According to DFT (LDA), monoclinic ZrSi2N4 (Pm) (uniaxially strained by -3.6% along [010], zero transverse strain) (remark: doubtful) has a hole mass (harmonic mean over directions) of 1.318 m_e. According to DFT-PBE, orthorhombic Ba2ZrTiO6 (Pmm2) ((010) plane strained biaxially by -0.5%) has a lattice constant a of 4.118 Å, a lattice constant b of 8.205 Å, a lattice constant c of 4.194 Å, a density of 5.973 g/cm³, a mean distance to the nearest neighbour of 2.150 Å and a shortest distance from Ti to its first shell of neighbours of 1.823 Å.